- 4H-SiC (space group P63mc), vanadium (V, which isn't a vacancy) on Si's site next to a vacancy of C, 4H polytype, charge -2, spin 1/2, on the hexagonal site of C and the quasi-cubic site of Si, about Cs symmetry, nucleus: Si with 4 C at 1.85 to 1.90 Å, 2.99 Å from the atom with the most spin, mean of 2 alike: PBEsol on HSE06 geometries (remark: the isotropic part lacks core polarization) ²⁹Si a_iso -27.7 MHz, silicon-29 dipolar hyperfine coupling constant (A∥ − A_iso)/2 -0.78 MHz
- diamond cubic silicon, Ga-Mn pair (Ga_Si–Mn_i), charge 0, spin 2, about Cs symmetry, nucleus: Si with 4 Si at 2.33 to 2.42 Å and 1 Mn at 2.49 Å, 2.49 Å from the atom with the most spin, mean of 2 alike: PBEsol on HSE06 geometries (remark: the isotropic part lacks core polarization) ²⁹Si a_iso 5.04 MHz, silicon-29 dipolar hyperfine coupling constant (A∥ − A_iso)/2 1.20 MHz